First-principles data

a-HfO1.71N0.19/monolayer MoSe2
functional: r2SCAN
remark: a learned potential made the glass; this method failed its lab check
ρ (insulator): 9.211 g/cc
ion-clamped dielectric constant of the insulator: 4.431

CsAgO(110)/AgAlTe2(101)
functional: r2SCAN+rVV10 with HSE06 band edges
band offset VBM(CsAgO) − VBM(AgAlTe2): -1.95 eV
band offset CBM(CsAgO) − CBM(AgAlTe2): -1.18 eV